Simulation summary

Calculations on zircon-type lutetium vanadate in I4₁/amd (at p = 6 GPa) with MGGAC yield a calculated band gap of 3.59 eV. Experiment gives LuVO4 (I41/amd) at ambient pressure a band gap of 3.8 eV (single crystal).

With HISS, we obtain for Ni₃Mo₃AlTi₅ in Cmm2 a calculated band gap of 0.00 eV.